| compound | space group | case | functional | remark | result |
|---|---|---|---|---|---|
| InSrBa2 | #123 | - | r2SCAN | - | average DOS within approximately ±0.4 eV of the Fermi level 0.988 states/eV per atom |
| SnInMg2Sr | #107 | (100) slab, 9.3 Å thick | r2SCAN | doubtful | average DOS within approximately ±0.2 eV of the Fermi level 0.324 states/eV per atom |
| Rh2BaB2 | #139 | (101) slab, 3.7 Å thick | MACE-MPA-0 (machine-learned potential) | - | specific surface energy 1.22 J/m^2 |
| Co2CaSb2 | #139 | (100) slab, 8.5 Å thick | MACE-MPA-0 (machine-learned potential) | - | specific surface energy 0.73 J/m^2 |
| La3In3Ga | P-1 | neutral N interstitial, 28-atom cell | HSE06 | - | average DOS within approximately ±0.4 eV of the Fermi level 0.600 states/eV per atom |
| ScNbSi | P4/nmm | (100) surface, 9.6 Å film | r2SCAN+rVV10 | - | average DOS within approximately ±0.2 eV of the Fermi level 1.056 states/eV per atom |
| ZrSnK2Se4 | #10 | neutral interstitial Se, 32-atom simulation cell | LDA | - | net spin magnetic moment per cell 0.000 Bohr magnetons; maximum spin magnetic moment on a single atom 0.000 Bohr magnetons |
| CoSeBr | #2 | Bi-on-Se substitution, 1 out of 12 | mBEEF | - | calculated largest energy gap near the Fermi level 0.616 eV; calculated highest occupied to lowest unoccupied eigenvalue gap 0.616 eV |
| AlNi4Sr2Ge3 | #115 | neutral vacancy on the Ge sublattice (4-fold site), 30-atom simulation cell | r2SCAN | - | average DOS within approximately ±0.4 eV of the Fermi level 0.656 states/eV per atom |
| Zn4Pt3Rh | #123 | - | HISS | - | average DOS within approximately ±0.4 eV of the Fermi level 0.141 states/eV per atom |
| Cu4PtLa | #187 | Ni-on-Pt substitution, 1 out of 6 | PBEsol | - | substitution energy 1.02 eV |
| ordered Ga0.5Al0.5Te0.125Se0.875 | #156 | Hg-on-Ga substitution (site 2 of 4), 1 out of 16 | LDA | doubtful | net spin magnetic moment per cell 0.000 Bohr magnetons; maximum spin magnetic moment on a single atom 0.000 Bohr magnetons |
| TiAl3-type Pd3Ta | - | Au-on-Pd substitution (site 2 of 2), 1 out of 27 | HSEsol | - | average DOS within approximately ±0.4 eV of the Fermi level 0.269 states/eV per atom |
| Cd3SeTe2 | Cc | I substituting for Se, 1 in 6 | PBEsol | doubtful | substitution energy 0.94 eV |
| CdSr2O3 | #164 | (10-10) slab, 12.3 Å thick | HSE06 | - | E_vac − E_VBM 4.67 eV |
| ordered Hf0.5Zr0.25Ti0.25Se2 | #156 | - | HSE06+D3(BJ) | - | calculated largest energy gap near the Fermi level 0.694 eV; calculated highest occupied to lowest unoccupied eigenvalue gap 0.694 eV |